* TlPb<sub>2</sub>CeBr<sub>8</sub> (space group P2/m): r2SCAN+U Ce local moment 1.01 μB